Computed values

aminated monoclinic HfO₂(001) surface with 3.8 NH₂ and 3.8 OH groups per nm² (all in bridging sites), RuO4 adsorbed, 1.06 nm² supercell
functional: transition-state theory on r2SCAN+rVV10
remark: not checked against measurements; includes a rearrangement of the surface; the slab has a lower form
Arrhenius E_a for molecular desorption at 250 °C: 0.84 eV
log10 of the prefactor of molecular desorption in s⁻¹ at 250 °C: 17.2
log10(k_des/s⁻¹) for molecular desorption at 150 °C: 7.2
log10(k_des/s⁻¹) for molecular desorption at 250 °C: 9.2
log10(k_des/s⁻¹) for molecular desorption at 350 °C: 10.4
log10(k_des/s⁻¹) for molecular desorption at 450 °C: 11.3